a single Au atom adsorbed on clean InP(110) (unreacted with the surface) was studied in DFT-PBEsol (remark: the same calculation in r2SCAN+rVV10 missed its lab check; the program warned about an electronic state), where its energy released on adsorbing a free atom from vacuum (positive if exothermic) equals 2.59 eV.